Simulation summary

compound	case	method	distance between H and O at the transition state, the shorter of two bonds the reaction forms [Å]	distance between H and O at the transition state, the longer of two bonds the reaction forms [Å]	transition-state interatomic distance of the Sb–O bond made in the reaction [Å]	transition-state interatomic distance of the O–H bond broken in the reaction, smaller of two values [Å]	R(O-H) in the transition-state geometry, longer of the two bonds broken [Å]	transition-state interatomic distance of the Sb–O bond broken in the reaction [Å]
silanol-terminated SiO2(101) in the α-cristobalite structure, α_OH = 4.9 OH/nm² (single silanols only)	reaction O-Sb(OEt)2* + H2O + H2O → O-Sb(OH)(OEt)* + EtOH + H2O (co-reactant's ligand exchange; following O-H* + Sb(OEt)3 → O-Sb(OEt)2* + EtOH; the grafted Sb is bonded to one O of the surface), surface cell area 1.63 nm²	r2SCAN+rVV10	1.08	1.22	2.19	1.20	1.37	2.09